Compound	Space group	System	Theory	Remark	Result
In3Zr	-	(100) slab, with a thickness of about 11 Å	HSE06	-	density of states within about 0.2 eV of the Fermi level 0.579 states/eV per atom
Pd2B	Pnnm	(110) surface, 3.5 Å film	PBEsol	-	density of states within about 0.2 eV of the Fermi level 0.461 states/eV per atom
CoHf3Ge2(0 0 1)	Pnma	film thickness 15.4 Å	r2SCAN+rVV10	-	density of states within about 0.2 eV of the Fermi level 0.672 states/eV per atom
Zn2AuMn	I-4m2	-	HSE06	-	density of states within about 0.2 eV of the Fermi level 0.273 states/eV per atom; spin polarisation near the Fermi level -19.13 %; largest spin moment on one atom 4.353 μB
Zn2Lu(1 1 0)	Imma	film thickness 7.3 Å	r²SCAN	-	density of states within about 0.2 eV of the Fermi level 0.532 states/eV per atom
AlY6Sb2	P-62m	-	r²SCAN	-	density of states within about 0.2 eV of the Fermi level 1.272 states/eV per atom
Ti2WCo3Ge3	Amm2	-	PBEsol	-	density of states within about 0.2 eV of the Fermi level 0.747 states/eV per atom; spin polarisation near the Fermi level -3.84 %; shear modulus (Hill average) 95.98 GPa; Young's modulus (Hill average) 249.8 GPa; largest spin moment on one atom 0.359 μB; Poisson's ratio (Hill average) 0.301
CoIrSrB2(1 0 0)	I-4m2	film thickness 7.5 Å	BEEF-vdW	doubtful	density of states within about 0.2 eV of the Fermi level 0.408 states/eV per atom
BiPd4Pt4(1 0 0)	I4/mmm	film thickness 16.9 Å	r²SCAN	-	density of states within about 0.2 eV of the Fermi level 1.058 states/eV per atom
RhPtGe	F-43m	(110) surface, 10.1 Å film	PBEsol	-	density of states within about 0.2 eV of the Fermi level 0.471 states/eV per atom
Ir4Cr	-	(110) slab, approx. thickness: 8 Å, orientation: {210} (parent cubic basis)	PBEsol	-	density of states within about 0.2 eV of the Fermi level 1.336 states/eV per atom; spin polarisation near the Fermi level 13.59 %; largest spin moment on one atom 0.998 μB
AlZr3N(1 1 0)	Cmcm	film thickness 12.8 Å	r2SCAN+SOC	-	density of states within about 0.2 eV of the Fermi level 0.736 states/eV per atom
Ni5Mn(0 1 0)	Cmmm	film thickness 15.7 Å	HSE06	-	density of states within about 0.2 eV of the Fermi level 0.265 states/eV per atom; spin polarisation near the Fermi level -19.52 %; largest spin moment on one atom 3.856 μB
Al2Ru3Ta	P4/mmm	-	HSE06	-	density of states within about 0.2 eV of the Fermi level 0.248 states/eV per atom
PtPdGe(1 0 0)	I-4m2	film thickness 7.9 Å	HSE06	-	density of states within about 0.2 eV of the Fermi level 0.473 states/eV per atom
ZnRh2Nb	I4/mmm	-	PBEsol	-	density of states within about 0.2 eV of the Fermi level 0.380 states/eV per atom; mean Fermi velocity 5.686 10⁵ m/s; shear modulus (Hill average) 82.62 GPa; Young's modulus (Hill average) 221.5 GPa; elastic constant C11 289.8 GPa; elastic constant C12 187.8 GPa
Cu4Pt3(0 0 1)	I4/mmm	film thickness 12.1 Å	HSE06	-	density of states within about 0.2 eV of the Fermi level 0.342 states/eV per atom
AgAl	P21/m	(001) surface, 19.9 Å film	PBEsol	-	density of states within about 0.2 eV of the Fermi level 0.261 states/eV per atom
TaAu5	Amm2	(010) surface, 7.0 Å film	r²SCAN	doubtful	density of states within about 0.2 eV of the Fermi level 0.346 states/eV per atom
GaTi(0 0 1)	I4_1/amd	film thickness 14.4 Å	LDA	-	density of states within about 0.2 eV of the Fermi level 0.675 states/eV per atom
In5Ir2	-	(001) slab, ~11 Å thick, outermost In replaced by La	r²SCAN	-	density of states within about 0.2 eV of the Fermi level 0.351 states/eV per atom
YNi4Sb2	P42/mnm	(100) surface, 11.1 Å film	PBEsol	doubtful: the cells may differ in a second way, such as a distortion that only some of them made, so their differences needn't come from the stated change	density of states within about 0.2 eV of the Fermi level 0.949 states/eV per atom
V9W	P21/m	(100) surface, 14.0 Å film	HSE03	-	density of states within about 0.2 eV of the Fermi level 1.062 states/eV per atom
PtNiF2	R-3m	(11-20) surface, 8.4 Å film	r²SCAN	doubtful	density of states within about 0.2 eV of the Fermi level 0.332 states/eV per atom; spin polarisation near the Fermi level -76.27 %
Nb2Au	-	(100) film, about 8 Å thick, with Ta for the outermost Nb	TM	-	density of states within about 0.2 eV of the Fermi level 0.802 states/eV per atom
Ni2PdSc3(1 1 0)	P4/mmm	film thickness 8.9 Å	HSE06	-	density of states within about 0.2 eV of the Fermi level 0.450 states/eV per atom
RhCr(1 0 0)	Cmmm	film thickness 8.6 Å	HSE06	-	density of states within about 0.2 eV of the Fermi level 0.804 states/eV per atom
TiSi (titanium monosilicide)	Cmmm	(0 1 0) slab, film thickness 10.3 Å	r²SCAN	-	density of states within about 0.2 eV of the Fermi level 0.675 states/eV per atom
AuAsTe	-	(010) film, about 8 Å thick (on the ordered crystal's own axes), with Bi for the outermost As	PBEsol	-	density of states within about 0.2 eV of the Fermi level 0.400 states/eV per atom
Ga2Co2Y(1 0 0)	P4/nmm	film thickness 6.0 Å	r²SCAN	-	density of states within about 0.2 eV of the Fermi level 0.820 states/eV per atom
SnAs (tin arsenide)	-	(10-10) slab, with a thickness of about 10 Å	LDA	doubtful	density of states within about 0.2 eV of the Fermi level 0.460 states/eV per atom
In3Mg2(10-11)	R-3m	film thickness 11.5 Å	LDA	-	density of states within about 0.2 eV of the Fermi level 0.418 states/eV per atom